{"compound": "rhombohedral PuB2C", "space_group": "R-3m, rhombohedral", "method": "DFT (LDA)", "density of states within about 0.4 eV of the Fermi level [states/eV per atom]": 1.319, "spin polarisation near the Fermi level [%]": 79.80, "largest spin moment on one atom [μB]": 4.563}